In3Ga2N5 in R3m, neutral Ga-on-In antisite (site 2 of 3), 30-atom cell, from the pure elements; r2SCAN; formation energy -1.16 eV
Cd1 F6 Li1 Rb2 in Fm-3m, Li(Cd)[0] defect, vs. pure elements, 40 atoms/cell; r2SCAN (remark: doubtful); formation energy 2.43 eV